Simulation summary

| formula | space group | method | result |
|---|---|---|---|
| LaYCu2O2Te2 | P4mm | DFT (r2SCAN) | percentage change in lattice constant a for a volume change of 1% 0.24; linear strain along c (%) per 1% increase in volume 0.52 |
| Ir1 Zr2 | I4/mcm | DFT (r2SCAN) | percentage change in lattice constant a for a volume change of 1% 0.28; linear strain along c (%) per 1% increase in volume 0.44 |
| Co2 Sc3 Si3 | Cmcm | DFT (r2SCAN) | percentage change in lattice constant a for a volume change of 1% 0.31; percent change in lattice parameter b per 1% change in volume 0.34; linear strain along c (%) per 1% increase in volume 0.35 |
| ordered Mg0.5Zn0.5Se | I-42d | r2SCAN+rVV10 | percentage change in lattice constant a for a volume change of 1% 0.33; linear strain along c (%) per 1% increase in volume 0.34 |
| Ba1 Gd1 O2 | R-3m | DFT (r2SCAN) | percentage change in lattice constant a for a volume change of 1% 0.30; linear strain along c (%) per 1% increase in volume 0.40 |
| Be1 Te2 Zn1 | Pmn21 | r2SCAN+rVV10 | percentage change in lattice constant a for a volume change of 1% 0.36; percent change in lattice parameter b per 1% change in volume 0.32; linear strain along c (%) per 1% increase in volume 0.32 |
| B1 Fe4 Gd1 | P6/mmm | DFT (r2SCAN) | percentage change in lattice constant a for a volume change of 1% 0.35; linear strain along c (%) per 1% increase in volume 0.30 |
| cobaltous chromate | Cmcm | r2SCAN+U | percentage change in lattice constant a for a volume change of 1% 0.07; percent change in lattice parameter b per 1% change in volume 0.42; linear strain along c (%) per 1% increase in volume 0.51 |
| KCo2Se2 | I4/mmm | DFT (r2SCAN) | percentage change in lattice constant a for a volume change of 1% 0.26; linear strain along c (%) per 1% increase in volume 0.49 |
| ordered In0.5Ga0.5N | Pmc21 | DFT (r2SCAN) | percentage change in lattice constant a for a volume change of 1% 0.37; percent change in lattice parameter b per 1% change in volume 0.32; linear strain along c (%) per 1% increase in volume 0.32 |
| TlPt2Se3 | P-3m1 | DFT (r2SCAN) | percentage change in lattice constant a for a volume change of 1% 0.04; linear strain along c (%) per 1% increase in volume 0.91 |
| Al9 Ni2 Sr1 | P6/mmm | DFT (r2SCAN) | percentage change in lattice constant a for a volume change of 1% 0.32; linear strain along c (%) per 1% increase in volume 0.35 |
| thenardite-type silver(I) sulfate | - | DFT (r2SCAN) | percentage change in lattice constant a for a volume change of 1% 0.40; percent change in lattice parameter b per 1% change in volume 0.65; linear strain along c (%) per 1% increase in volume -0.05 |
| molybdenum mononitride | Pnma | DFT (r2SCAN) | percentage change in lattice constant a for a volume change of 1% 0.20; percent change in lattice parameter b per 1% change in volume 0.36; linear strain along c (%) per 1% increase in volume 0.43 |
| caustic soda | P21/m | r2SCAN+rVV10 | percentage change in lattice constant a for a volume change of 1% 0.29; percent change in lattice parameter b per 1% change in volume -0.11; linear strain along c (%) per 1% increase in volume 0.90 |
| O3 Ti1 V1 | R-3 | r2SCAN+U | percentage change in lattice constant a for a volume change of 1% 0.28; linear strain along c (%) per 1% increase in volume 0.45 |
| orthorhombic LaGaO3 | Pnma | DFT (r2SCAN) | percentage change in lattice constant a for a volume change of 1% 0.39; percent change in lattice parameter b per 1% change in volume 0.38; linear strain along c (%) per 1% increase in volume 0.23 |
| chromium titanium aluminium carbide | P63/mmc | DFT (r2SCAN) | percentage change in lattice constant a for a volume change of 1% 0.34; linear strain along c (%) per 1% increase in volume 0.33 |
| gadolinium orthoaluminate perovskite | Pnma | DFT (r2SCAN) | percentage change in lattice constant a for a volume change of 1% 0.43; percent change in lattice parameter b per 1% change in volume 0.32; linear strain along c (%) per 1% increase in volume 0.25 |
| calcite-type gallium orthoborate | R-3c | DFT (r2SCAN) | percentage change in lattice constant a for a volume change of 1% 0.24; linear strain along c (%) per 1% increase in volume 0.51 |
| Al1 Mn1 Pt2 | I4/mmm | DFT (r2SCAN) | percentage change in lattice constant a for a volume change of 1% 0.36; linear strain along c (%) per 1% increase in volume 0.28 |
| Sr4HfO6 | R-3c | DFT (r2SCAN) | percentage change in lattice constant a for a volume change of 1% 0.39; linear strain along c (%) per 1% increase in volume 0.22 |
| chromium tetraphosphide | C2/c | DFT (r2SCAN) | percentage change in lattice constant a for a volume change of 1% 0.20; percent change in lattice parameter b per 1% change in volume 0.30; linear strain along c (%) per 1% increase in volume 0.57 |
| Al1 Pt2 | Pnma | DFT (r2SCAN) | percentage change in lattice constant a for a volume change of 1% 0.37; percent change in lattice parameter b per 1% change in volume 0.27; linear strain along c (%) per 1% increase in volume 0.36 |